Computed values

formula & space group & theory & result \\
\hline
Cd$_{2}$Pd$_{2}$Sr & I4/mmm & r2SCAN & r2SCAN resistivity of a square wire of width 8 nm at 300 K 24.3 μΩ-cm \\
Ca$_{4}$AsCl$_{5}$ & P$\bar{3}$m1 & r2SCAN & volume per atom 28.6 A^3/atom \\